Simulation summary

According to DFT-PBE, the Al_Pt defect in PtHg2GaPb2 in No. 166 (1 out of 4) has a density of states within about 0.4 eV of the Fermi level of 0.411 states/eV per atom.
At the LAK level, Ir2PtNiSi4 in No. 6 shows a density of states within about 0.4 eV of the Fermi level of 0.220 states/eV per atom.
According to DFT-PBEsol, the Sb_Ge defect in Si2CGe in No. 160 (1 out of 7) has a density of states within about 0.4 eV of the Fermi level of 0.233 states/eV per atom.
According to TPSS, Nb4VC2N3 in P-6m2 has a density of states within about 0.4 eV of the Fermi level of 0.484 states/eV per atom.